DFT results

WC run on NaBO2 [Cmc21], +1.5% uniaxial strain along [010] finished: calculated band gap = 4.45 eV
r²SCAN run on cubic WYBaNaO6 [No. 216] finished: calculated band gap = 2.93 eV
HSE06 run on tetragonal GaMnGe [No. 129], (100) in-plane biaxial strain of -3.6% finished: calculated band gap = 0.00 eV
PBEsol+D3(BJ) run on Sr3SeTe2 [P-3m1] finished: calculated band gap = 1.70 eV
HSE06 run on triclinic CuBaO4 [No. 2] finished: calculated band gap = 2.31 eV
HSE06 run on ZrCu2Sn2 [I4/mmm] finished: calculated band gap = 0.00 eV
r²SCAN+SOC run on monoclinic NbLa2KO6 [No. 12], (001) in-plane biaxial strain of -1% finished: calculated band gap = 4.24 eV
HSE06 run on cubic Ti4N [No. 221], at the lattice parameters of Zr4N finished: calculated band gap = 0.00 eV
PBEsol+DMFT run on cubic WV4Ti [No. 216], (001) in-plane biaxial strain of -2% finished: calculated band gap = 0.00 eV
ωB97X run on tetragonal AlGaCu2Se4 [No. 82] finished: calculated band gap = 6.12 eV [measured: CuAl0.5Ga0.5Se2 (alloy): band gap 2.21 eV (single crystal, 10 K, from A exciton series, wavelength-modulated reflectivity)]
HSE06 run on tetragonal In2AuTi [No. 123], -2.4% axial strain in the [001] direction finished: calculated band gap = 0.00 eV
DD-RSH-CAM run on tetragonal CdAu2I4 [No. 111] finished: calculated band gap = 2.56 eV